Simulation summary

a-HfO2 with a surface OH coverage of 6.7 per nm², reaction [C6H6N]* + GaMe3 → Me* + [C6H6N]GaMe2 (GaMe3 = trimethylgallium) at a full inhibitor layer of aniline (bound by aniline + OH* → C6H6N* + H2O; 4.2 per nm²), less one molecule per cell,, cell footprint 1.19 nm² | ωB97M-V//r2SCAN+rVV10 (remark: not checked against measurements; from a constrained structure, not a true saddle; one patch of a glass that a learned potential made; the products lie above the transition state) | TS energy relative to separated reactants 0.28 eV
bare Cu(111) surface, reaction [C6H5S]* + HfCl4 → Cl* + [C6H5S]HfCl3 at a full inhibitor layer of benzenethiol (bound by PhSH → C6H5S* + ½ H2; 5.4 per nm²), cell footprint 1.48 nm² | r2SCAN+rVV10 (remark: not checked against measurements; from a constrained structure, not a true saddle; the top may be a constrained point on the way into the layer) | TS energy relative to separated reactants 1.12 eV
bare Ru(0001) surface, reaction Al(iBu)3 → Al(iBu)2* + iBu* (Al(iBu)3 = triisobutylaluminium) at a full inhibitor layer of butanethiol (bound by BuSH → C4H9S* + ½ H2; 5.7 per nm²), less one molecule per cell,, cell footprint 1.57 nm² | r2SCAN+rVV10 (remark: not checked against measurements; from a constrained structure, not a true saddle) | TS energy relative to separated reactants 3.20 eV | activation barrier from the adsorbed state 3.99 eV
bare W(110) surface, reaction W(CO)6 → W(CO)5* + CO* at a full inhibitor layer of aniline (bound by aniline → C6H6N* + ½ H2; 2.7 per nm²), less one molecule per cell,, cell footprint 1.48 nm² | r2SCAN+rVV10 (remark: not checked against measurements; from a constrained structure, not a true saddle; the top may be a constrained point on the way into the layer) | TS energy relative to separated reactants -0.51 eV | change in transition-state energy on inhibition, inhibited minus uninhibited, most favourable site on each surface 4.92 eV
amorphous SiO2 with 4.1 OH per nm², reaction O-H* + TiI4 → O-TiI3* + HI at a full inhibitor layer of (dimethylamino)trimethylsilane (bound by SiMe3(NMe2) + H* → SiC3H9* + C2H7N; 2.8 per nm²), 1.45 nm² cell | r2SCAN+rVV10 (remark: not checked against measurements; one patch of a glass that a learned potential made; the slab has a lower form) | TS energy relative to separated reactants 1.96 eV | activation barrier from the adsorbed state 2.43 eV | change in transition-state energy on inhibition, inhibited minus uninhibited, most favourable site on each surface 2.31 eV | final-state energy with products adsorbed, relative to reactants at infinite separation 1.51 eV | overall energy change of reaction from isolated reactants to isolated products 1.48 eV
clean (100)-oriented TiN surface, reaction Mo(CO)6 → Mo(CO)5* + CO* at a full inhibitor layer of iodoethane (bound by EtI → C2H5* + I*; 1.7 per nm²), less one molecule per cell,, cell footprint 1.78 nm² | r2SCAN+rVV10 (remark: not checked against measurements; from a constrained structure, not a true saddle; its electronic state is in doubt) | TS energy relative to separated reactants -0.85 eV | activation barrier from the adsorbed state 0.62 eV | change in transition-state energy on inhibition, inhibited minus uninhibited, most favourable site on each surface 0.24 eV